* AlCu2La8 [C2/m, monoclinic]: r2SCAN quadrupole coupling size (Al) 4.84 MHz, highest NQR line (Al) 1.39 MHz
* lanthanum sulfide (La2S3) [R-3c, rhombohedral]: r²SCAN+rVV10 distance to the next valence band 0.00 eV
* Co9Hf2Y [R-3m, rhombohedral]: r2SCAN states at Fermi level with spin-orbit coupling 1.11 per eV per atom, cohesive energy with spin-orbit coupling 4.99 eV/atom
* Rb2PtO2 [I4/mmm]: r2SCAN electron density of states mass 19 m_e, effective density of conduction states at 300 K 2.1e+21 per cm³, distance to the next conduction band of its spin 0.00 eV, hole mass 10 m_e, hole density of states mass 13 m_e, effective density of valence states at 300 K 1.1e+21 per cm³
* Ba2ErCu3O7 [Pmmm]: r2SCAN nearest neighbours (Cu–O) 1.85 Å, nearest neighbours (Er–O) 2.36 Å, nearest neighbours (Ba–O) 2.72 Å
* EuFr2Br4 [I4/mmm, tetragonal]: r²SCAN+rVV10 shifted to the HSE06 gap computed onset above band gap 0.30 eV, onset of direct absorption at 10 per μm 3.84 eV, direct absorption at 589 nm 0.00 per μm, efficiency of an ideal solar cell 0.5 μm thick by direct absorption 4.3 %
* HgPbNa2Br6 [R3, rhombohedral]: r²SCAN+rVV10 shifted to the HSE06 gap refractive index at long wavelengths 2.05, electronic permittivity 4.20, refractive index at 589 nm 2.17, birefringence at long wavelengths 0.010, birefringence at 589 nm 0.007, Abbe number 9.6
* AuIrTi6 [Pm-3, cubic]: r2SCAN mean Bader charge (Ti) 0.92 e, mean Bader charge (Ir) -2.98 e, mean Bader charge (Au) -2.52 e